DFT results

| crystal | symmetry | case | method | remark | electron affinity [eV] | experimental value |
|---|---|---|---|---|---|---|
| tetragonal CuMg4O5 | I4/mmm, #139 | (110) face, 4.2 Å film | HSEsol | doubtful: this k-mesh is coarse for a metal | 3.45 | - |
| ZrHfS4 | - | V_Zr× in a sheet, 24-atom cell | r²SCAN | - | 5.16 | - |
| orthorhombic CuFrO2 | Cmcm, #63 | (100) face, 11.0 Å film | r²SCAN | - | 2.51 | - |
| tetragonal Zn2SiO4 | I-42m, #121 | (100) face, 11.8 Å film | LDA | - | 5.73 | - |
| monoclinic BeP2 | P21/c, #14 | (001) face, 6.9 Å film | GGA-PBEsol | - | 3.95 | - |
| hexagonal K6AsBi | P-6m2, #187 | (11-20) face, 14.9 Å film | HSE | - | 2.47 | - |
| post-perovskite MgGeO3 | Cmcm | (110) surface, 10.8 Å film | r2SCAN+rVV10 | - | 3.76 | - |
| WSTe | - | V_S× in a sheet, 36-atom cell | GGA-PBEsol | - | 4.00 | - |
| CaTlTeI | R3m | sheet, 2 layers | SCAN+rVV10 | doubtful | 5.21 | - |
| orthorhombic ZnMgS2 | Pmn21, #31 | (110) face, 10.1 Å film | GGA-PBEsol | - | 3.42 | - |
| SnSSe | - | neutral S-on-Se antisite in a sheet, 24-atom cell | HISS | - | 5.07 | - |
| monoclinic LuHOSe | P21/m, #11 | (010) face, 3.9 Å film | HSE | - | 1.85 | - |
| Mo2S2SeTe | - | As_S (site 2 of 2) in a sheet, 12.5% As | LDA | doubtful | 5.11 | - |
| monoclinic Gd2OS2 | P21/c, #14 | (010) face, 10.4 Å film | GGA-PBEsol | - | 3.82 | - |
| PH4Br | P4/nmm | sheet, 2 layers | HISS | - | 3.04 | - |
| cubic Zr2C | - | (001) face, 4.7 Å film | r2SCAN+SOC | - | 3.45 | - |
| trigonal Ce2N2Se | P-3m1, #164 | (10-11) face, 9.1 Å film | HSE | - | 1.34 | - |
| cubic BiIrTh | F-43m, #216 | (110) face, 9.6 Å film | HSE | - | 3.23 | - |
| tetragonal KHI2 | I4/mcm, #140 | (100) face, 7.9 Å film | GGA-PBEsol | - | 2.23 | - |
| monoclinic MoZnO4 | - | (001) face, 7.3 Å film | HSE | - | 4.73 | - |
| cubic Na2KSb | Fm-3m, #225 | (110) face, 5.4 Å film | HSE | - | 1.98 | Na2KSb (cubic, Fm-3m): electron affinity = 1 eV (p-type photocathode) |
| IrBiS | Pca21 | (100) surface, 6.1 Å film | r²SCAN | - | 4.30 | - |
| tetragonal RhCs2F4Cl2 | I4/mmm, #139 | (100) face, 10.4 Å film | r2SCAN+D3(BJ)-ATM | - | 6.34 | - |
| cubic BiFeBa2O6 | Fm-3m, #225 | (110) face, 8.7 Å film | GGA-PBEsol | not the ground state | 4.43 | - |
| LaAlWO6 | P312 | (11-20) surface, 5.1 Å film | r2SCAN+D3(BJ) | - | 4.30 | - |
| MgTi3O6 | - | (11-20) film, about 8 Å thick (on the ordered crystal's own axes) | GGA-PBEsol | - | 3.94 | - |
| orthorhombic PbClBr | Pnma, #62 | (110) face, 5.9 Å film | rev-vdW-DF2 | - | 3.42 | - |
| monoclinic Al2InAs3 | Cc, #9 | (010) face, 12.3 Å film | r²SCAN | - | 3.97 | - |
| orthorhombic BiAg2SbSe4 | Imma, #74 | (110) face, 14.3 Å film | GGA-PBEsol | - | 4.25 | - |
| Mg2CdHgSe4 | P3m1 | (11-20) surface, 6.4 Å film | HSEsol | - | 3.75 | - |
| orthorhombic AlInBP3 | Pmn21, #31 | (100) face, 11.1 Å film | r2SCAN+SOC | - | 4.20 | - |
| orthorhombic Cs2S | Pnma, #62 | (110) face, 13.5 Å film | HSE | - | 0.79 | - |